Simulation summary

ωB97M-V//ωB97X-D3(BJ) gives gaseous GaH(NEtMe) (name: (ethylmethylamido)hydridogallium) a change in the cation's energy on relaxing from the neutral's geometry of -1.34 eV and a change in the anion's energy on relaxing from the neutral's geometry of -0.54 eV.

ωB97M-V//ωB97X-D3(BJ) gives gaseous SiCl2(NHtBu) (name: (tert-butylamido)dichlorosilicon) a change in the cation's energy on relaxing from the neutral's geometry of -1.37 eV and a change in the anion's energy on relaxing from the neutral's geometry of -1.08 eV.

ωB97M-V//ωB97X-D3(BJ) gives gaseous SbH2(SiMe3) (name: dihydrido(trimethylsilyl)antimony) a change in the cation's energy on relaxing from the neutral's geometry of -0.66 eV.

ωB97M-V//ωB97X-D3(BJ) predicts that gaseous InMe(SiMe3) (name: methyl(trimethylsilyl)indium) has a change in the cation's energy on relaxing from the neutral's geometry of -0.92 eV and a change in the anion's energy on relaxing from the neutral's geometry of -0.54 eV.